Computed values

According to HSE06, InGa₃Al₃Sb₇ (R3m, No. 160) has a calculated E_g^dir of 0.655 eV.
At the PBEsol level, MgBr₂ (I4̄2d, No. 122) (remark: without LO-TO splitting) shows an ω_max(Γ) of 301 1/cm.